Computed values

According to r2SCAN, Re₈OsPt in P3̄m1, trigonal has a shear modulus of 216 GPa and a Young's modulus of 544 GPa.
At the r2SCAN+rVV10 level, Ba₂InVO₆ in P4mm, tetragonal shows a volume of 13.6 Å³ per atom.
According to HSE06, Na2NiO2 in Cmc21 (temperature: 300) has a lattice thermal conductivity in its best direction at 300 K by the Boltzmann equation in HSE06 of 20.64 W/(m K), a mean lattice thermal conductivity with one isotope of each element at 300 K by the Boltzmann equation in HSE06 of 9.28 W/(m K), a share of the heat-carrying phonons' scattering that is by four-phonon collisions at 300 K by the Boltzmann equation in HSE06 of 16.4 %, a free path beyond which half of the heat is carried at 300 K by the Boltzmann equation in HSE06 of 12.1 nm, a lattice thermal conductivity along a at 300 K by the Boltzmann equation in HSE06 of 20.64 W/(m K) and a lattice thermal conductivity along b at 300 K by the Boltzmann equation in HSE06 of 3.83 W/(m K).
At the r2SCAN level, Sc8C3P4 in R-3m shows an energy of formation of -1.03 eV per atom.
According to r2SCAN, from the optical spectrum, MnCo₂Ga₃ in P4/mmm, tetragonal has a plasma energy of the free electrons of 3.40 eV.
According to r2SCAN, CoBO₃ in R3̄c, rhombohedral has a net moment of 0.00 μB per atom.
At the HSE06 level, (SF₃)(BF₄) in P6₃mc, hexagonal shows a calculated least direct gap of 7.98 eV.
At the r2SCAN level, Hf₂V₂WO₁₂ in Pbcn, orthorhombic shows a net moment of 0.00 μB per atom.
According to HSE06+D3, MgCdS2 in R3m has a calculated least direct gap of 2.71 eV, a density of 4.03 g/cm³ and an energy above competing phases of 115 meV/atom.
At the r2SCAN+U level, IrVO₄ in I4₁md, tetragonal shows a volume of 10.3 Å³ per atom.
According to r2SCAN+rVV10, a (1 0 0)-oriented surface of ordered In₀.₅Al₀.₅N in Pna2₁, orthorhombic has a surface energy of 2.05 J/m².
At the r2SCAN+rVV10 level, Mg₂AlAsN₄ in I4̄, tetragonal (temperature: 300) shows a lattice thermal conductivity along c at 300 K by the Boltzmann equation in r2SCAN of 64.88 W/(m K).